PBE gives galena (lead sulphide) a unit-cell edge length a of 5.999 Å. Experimentally, it has a = 5.91 Å (rock-salt, 298 K).